DFT results

hybrid DFT (HSE06) predicts that trigonal Sr₂CuH₆ (space group P3̄m1) has a calculated band gap of 0.0 eV.

DFT (PBEsol) predicts that monoclinic Co₃NiGe₄ (space group Pm) (on the lattice of Ir3NiGe4) has a calculated band gap of 0.0 eV.